Simulation summary

initially bare Si(111), with adatoms and rest atoms (2×2), after adsorbing 10.4 H per nm², removal of one surface atom as SiH4(g), 1.53 nm² cell by r2SCAN+rVV10 (remark: not checked against measurements; a rebuilt layer, which a real surface needn't reach; an upper bound) => removal energy at the easiest site found, with any ligands taken from the surface 2.52 eV
AlN(10-10), with one F on each top Al and one H on each top N, after adsorbing 1.1 HF per nm², removal of one surface atom as AlF3(g), surface area of 0.93 nm² per cell by rev-vdW-DF2//r2SCAN+rVV10 (remark: not checked against measurements; an upper bound) => removal energy at the easiest site found, with any ligands taken from the surface 3.79 eV